Calculated properties

Crystal & Space group & System & Method & Remark & Result \\
\hline
a free-standing (011) film of 8 cation layers cut from polar orthorhombic (Pca21) HfO2 & - & polar axis c, with 1 × (F⁻ added on the positive face and H⁺ added on the negative face) per 37 Å² cell & r2SCAN on r2SCAN+rVV10 geometries & not checked against measurements & surface energy (mean of both faces, relative to the crystal and free HF at 0 K) 1.11 J/m²; energy relative to the bulk monoclinic (P21/c) phase and free HF at 0 K 384.0 meV per cation; energy of the crystal that it was cut from relative to the bulk monoclinic (P21/c) phase 61.7 meV per cation \\
MoSi2 & - & (320) surface, C11b structure, unreconstructed, vicinal to (110) & RPBE on rescaled PBEsol geometries & not checked against measurements & surface energy 2.15 J/m² \\
unsupported 8-cation-layer ZrO$_2$ (011) slab cleaved from the monoclinic P21/c phase & - & each face with 3 extra O in peroxide form per 38 Å² surface cell & one-shot HSE06 on r2SCAN+rVV10 orbitals and geometries & not checked against measurements & surface energy (mean of both faces, relative to the crystal and free O2 at 0 K) 2.33 J/m²; energy relative to the bulk monoclinic (P21/c) phase and free O2 at 0 K 690.8 meV per cation; energy change from the bare film (per O added as a peroxide, taking up O2, negative if favorable) 0.669 eV; change in ionisation energy from the bare film (from the bulk band edge, mean of both faces) 1.37 eV \\
a free-standing (010) film of 6 cation layers cut from antipolar orthorhombic (Pbca) Hf0.5Zr0.5O2 & - & indexed on a 10.0 × 5.2 × 5.1 Å cell, Hf and Zr in alternate planes, at +3% biaxial strain, bare & r2SCAN on r2SCAN+rVV10 geometries & not checked against measurements; it may have no barrier to the lower form; only metastable & surface energy (mean of both faces, relative to the equally strained crystal) 1.52 J/m²; energy relative to the bulk monoclinic (P21/c) phase without strain 531.0 meV per cation; magnitude of the difference between its faces' vacuum levels 0.41 eV \\
free-standing ($\bar{2}$01) nanosheet of β-Ga$_2$O$_3$ (C2/m) containing 6 layers of cations & - & 2×1 slab supercell, top and bottom each binding 2 HCl per 45 Å² cell, (hkl) in the 12.2 × 3.0 × 5.8 Å setting & r2SCAN on r2SCAN+rVV10 geometries & not checked against measurements & surface energy (mean of both faces, relative to the crystal and free HCl at 0 K) -0.27 J/m²; energy relative to the bulk β (C2/m) phase and free HCl at 0 K -62.0 meV per cation; energy change from the bare film (per HCl taken up, negative if favorable) -1.883 eV \\
freestanding (210)-oriented film of rocksalt MgO (Fm-3m, 14 cation layers thick) & - & before adsorption & PBEsol on r2SCAN+rVV10 geometries & not checked against measurements & surface energy (mean of both faces) 1.75 J/m²; energy relative to the bulk rock salt (Fm-3m) phase 305.5 meV per cation; magnitude of the difference between its faces' vacuum levels 0.00 eV \\
WAl5 & P6322 & (10-11) surface, outer planes as cut: Al/W/Al/Al at depths of 0.0/0.3/0.6/1.0 Å & RPBE//rev-vdW-DF2 & not checked against measurements & surface energy (at mid-range chemical potentials) 1.87 J/m² \\
HfSi & Pnma & (1 0 1) face, outer planes as cut: Hf/Si/Si/Si at depths of 0.0/0.1/0.4/1.2 Å, axes: 6.9 × 3.8 × 5.2 Å & rev-vdW-DF2 & not checked against measurements & surface energy (at mid-range chemical potentials) 1.98 J/m²; surface energy (Si-poor limit) 2.18 J/m²; surface energy (Si-rich limit) 1.79 J/m² \\